Computed values

TbSbO4 (space group P-1)
functional: hybrid DFT (HSE06)
remark: 4f moments left out
magnetic moment: 0.00 μB per atom